Within r2SCAN+rVV10, TlInSiS4 (Pnma) is found to have an average Bader volume per Tl atom of 34.4 Å³, an average Bader volume per In atom of 18.3 Å³, an average Bader volume per Si atom of 5.7 Å³ and an average Bader volume per S atom of 31.6 Å³.
Ba2NpO6Ru (Fm-3m, No. 225) was studied in DFT-r2SCAN, where its mean atomic volume equals 14.4 Å^3/atom.